Simulation summary

BaPdGeSi2 [I4mm], neutral Pd-site vacancy (V_Pd), supercell of 45 atoms | DFT (r2SCAN) | density of states within about 0.4 eV of the Fermi level: 0.352 states/eV per atom
Ta2WCo5 [Pmmm] | DFT (r2SCAN) | density of states within about 0.4 eV of the Fermi level: 0.904 states/eV per atom